self-consistent phonons (a learned potential corrected by r²SCAN+U, on DFT's structure as the potential relaxed it when warm) run on cubic AgNbWO6 (space group F-43m), temperature: 600 finished: temperature from which it is stable by SCPH in a potential corrected to r2SCAN+U = 570 K, anharmonicity σ, without zero-point motion, at 600 K by SCPH in a potential corrected to r2SCAN+U = 0.64